Calculated properties

a (01-12)-oriented rhombohedral ordered YTe0.5Se0.5 surface in #160 was studied in RPBE, where its adsorption energy of whole N2 in RPBE equals -1.29 eV.